RPBE predicts that the (10-1) Li3AgZn surface [#11] has an E_ads(N) from RPBE of -0.27 eV.
RPBE gives the (101) surface of WPt [P4/mmm] an E_ads(N) from RPBE of -0.99 eV.